First-principles data

1. CaBi₂Te₄ (space group R3̄m, #166): the study of doping limits (r2SCAN+rVV10, against HSE06's band edges) EF − EV at the p-type doping limit 0.52 eV
2. Cu₂ZnSnTe₂Se₂ (space group C2, #5): the study of doping limits (r2SCAN+rVV10, against HSE06's band edges) EF − EV at the p-type doping limit -0.18 eV, n-type doping limit below the conduction band minimum 0.35 eV